DFT results

With rev-vdW-DF2, we obtain for CdSnBr4 [C2/m] a mean distance between the bromine site and the 3 closest atoms of 2.908 Å.